LaY$_2$ScO$_6$ [R3], calcium substituting for yttrium (site 2 of 2), substituted fraction x = 1/6 by DFT (PBE) → substitutional energy 3.7 eV
ordered Al$_{1.5}$Ga$_{0.5}$O$_3$ [R3], zinc substituting for gallium, substituted fraction x = 1/4 by DFT (PBE) (remark: doubtful: it includes the strain energy of another functional's geometry) → substitutional energy 2.9 eV